trigonal Ag₃C₆CdN₆Rb [P312, #149], neutral vacancy on the N sublattice, relative to the pure elements, supercell of 34 atoms / PBEsol / E_f 5.6 eV
monoclinic Ge₃SiSn₃ [Cm, #8], substitutional In on the Sn site (site 5 of 6), on 1 of 18 sublattice sites / r2SCAN / unit-cell edge length a 7.357 Å / b 4.245 Å / c lattice constant 24.69 Å / mean dopant–neighbour distance over the 4 closest atoms 2.646 Å / relative change in mean atomic volume -0.208 %
orthorhombic Pt₅RuTi₂ [Pbam, #55], neutral vacancy on the Pt sublattice (site 3 of 3), relative to the pure elements, supercell of 32 atoms / BEEF-vdW (remark: doubtful: it includes the strain energy of another functional's geometry) / E_f 2.0 eV
TiPd2 [I4/mmm], Ni substituting for Pd, 1 in 18 / optPBE-vdW / substitution energy 0.4 eV
Sn6SSeTe4 [P-3m1] / HSE06 / calculated occupied-unoccupied gap 0.069 eV
hexagonal AsCaPt [P6̄m2, #187], neutral Pt antisite on the As site (site 2 of 2), cell size N_atoms = 36 / r2SCAN (remark: doubtful) / mean density of states in a window of roughly ±0.4 eV centred on EF 0.432 states/eV per atom
monoclinic B₄HfN₄Sn₇ [Cm, #8] / PBEsol / average distance d_avg from Hf to the 5 nearest atoms 2.215 Å / average distance d_avg from Sn to the 5 nearest atoms 2.656 Å
orthorhombic Co₂Fe₄Ni₉Pt [Pmmm, #47] / PBEsol / mean density of states in a window of roughly ±0.4 eV centred on EF 0.822 states/eV per atom / spin polarization ratio near the Fermi energy -53.21 % / shear modulus (VRH average) 116.7 GPa / isotropic Young's modulus in the Voigt–Reuss–Hill (VRH) scheme 299.6 GPa / max. atomic spin moment ms 2.862 Bohr magnetons / Poisson's ratio νH in the Hill approximation 0.283
trigonal C₅NbSi₄ [P3m1, #156], neutral Li interstitial, cell size N_atoms = 70 / GFN1-xTB (tight binding) / mean density of states in a window of roughly ±0.4 eV centred on EF 0.328 states/eV per atom
monoclinic S₅Se₃Sn₂Ti₂ [Cm, #8] / r2SCAN / unit-cell edge length a 12.63 Å / b 7.465 Å / c lattice constant 7.125 Å
trigonal Fe₅Ge [P3̄m1, #164] / PBEsol / mean density of states in a window of roughly ±0.2 eV centred on EF 0.813 states/eV per atom / spin polarization ratio near the Fermi energy -21.56 % / shear modulus (VRH average) 77.29 GPa / isotropic Young's modulus in the Voigt–Reuss–Hill (VRH) scheme 205.8 GPa / C11 364.9 GPa / C12 143.7 GPa
trigonal AlAs₂In₃Sb₂ [P3m1, #156], (112̄0) surface plane, slab thickness = 8.8 Å / PBEsol / calculated E_gap 1.1 eV
rhombohedral Ag₂SrZn [R3̄m, #166], (112̄0) surface plane, slab thickness = 6.8 Å / r²SCAN+SOC / surface energy γ 0.8 J/m^2
rhombohedral CdHgSTe [R3m, #160], substitutional P on the S site, on 1 of 7 sublattice sites / HSE06 (remark: doubtful: it includes the strain energy of another functional's geometry) / substitution energy 1.4 eV
La2InGa [P4/mmm], (110) surface, 5.4 Å film / HISS+SOC (remark: doubtful: it includes the strain energy of another functional's geometry) / surface energy γ 0.8 J/m^2
tetragonal Au₄InSc₅ [P4/mmm, #123], (101) surface plane, slab thickness = 6.6 Å / r2SCAN / surface energy γ 1.4 J/m^2
Mg2Sc3Ni3 [P63/mcm] / r2SCAN / mean density of states in a window of roughly ±0.4 eV centred on EF 0.755 states/eV per atom
monoclinic Cd₃Hg₂S₃Se₂ [C2, #5], (100) surface plane, slab thickness = 4.7 Å / HSEsol (remark: doubtful: it includes the strain energy of another functional's geometry) / surface energy γ 0.4 J/m^2
orthorhombic Cu₄Se₅Te [Pmmn, #59] / HISS / mean density of states in a window of roughly ±0.4 eV centred on EF 0.447 states/eV per atom
monoclinic AgInO₈Se₂ [C2/m, #12], neutral vacancy on the O sublattice (site 1 of 3), cell size N_atoms = 36 / evGW0@PBEsol / calculated maximum gap around the Fermi energy 4.151 eV / calculated occupied-unoccupied gap 4.151 eV
tetragonal Sb₃Y₂Zr [I4/mmm, #139] / PBEsol / mean density of states in a window of roughly ±0.2 eV centred on EF 0.369 states/eV per atom / shear modulus (VRH average) 41.66 GPa / isotropic Young's modulus in the Voigt–Reuss–Hill (VRH) scheme 105.7 GPa / C11 127.9 GPa / C12 81.70 GPa / C13 17.66 GPa
tetragonal Hf₆MnPd₄Ti [I4mm, #107] / r2SCAN (remark: not the ground state; doubtful) / cell volume per atom 18 Å³ per atom
tetragonal AlAu₁₀Ca₂Ga [P4̄m2, #115] / r2SCAN / heat of formation -0.5 eV per atom
Ag2GaAl6 [C2/m] / PBEsol / mean density of states in a window of roughly ±0.2 eV centred on EF 0.358 states/eV per atom